Calculated properties

## initially clean (010) facet of α-phase MoO₃ with HCl adsorbed to a surface density of 0.8 × 10¹⁴ molecules/cm², 1.29 nm² surface cell
r2SCAN+rVV10 results
remark: from a provisional projection; the slab may be too thin
⟨ICOHP⟩ of Cl–H bonds, added Cl bound to 1 H: -7.90 eV
mean Cl-H bond order (ICOBI) for added Cl bonded to 1 H: 0.90